DFT results

[vdW-DF3-opt2] LaMo2Si2C in P4/mmm, +0.8% uniaxial strain along [110]: volume per atom = 16.3 Å^3/atom
[optB86b-vdW] AlGe2Sb in I-42d, no. 122, +1.6% biaxial strain parallel to (001): volume per atom = 27.6 Å^3/atom